One impact of a neutral 25 eV Ar atom on AlN(0001):NH<sub>2</sub>(0.75 ML)+NH<sub>3</sub>(0.25 ML) on top Al atoms (incident along the normal, on a line that passes 0.88 Å from H 0.5 Å above the top and 0.77 Å from H 0.3 Å above the top, slab at 0 K) was studied in r2SCAN molecular dynamics (remark: not checked against measurements; the total energy wasn't well conserved; one trajectory, not a mean), where its kinetic energy of the scattered Ar equals 2.61 eV and its E<sub>out</sub>/E<sub>in</sub> for reflected Ar equals 10.5 %.

One impact of a neutral 50 eV Ar atom on a-Al<sub>2</sub>O<sub>3</sub> with F (reconstructed) (0° incidence, aimed 0.1 Å from the midpoint of the widest opening between the uppermost atoms, line of flight 0.39 Å from an Al atom lying 1.4 Å beneath the top and 1.55 Å from an O atom lying 0.9 Å beneath the top, T<sub>slab</sub> = 0 K) was studied in r2SCAN molecular dynamics (remark: not checked against measurements; the slab is thin for this impact; one trajectory, not a mean; a learned potential made the glass), where its kinetic energy of the scattered Ar equals 1.97 eV, its E<sub>out</sub>/E<sub>in</sub> for reflected Ar equals 3.9 %, its angle between the outgoing direction of the reflected Ar and the surface normal equals 7 deg and its scattering angle of reflected Ar relative to the incident direction equals 173 deg.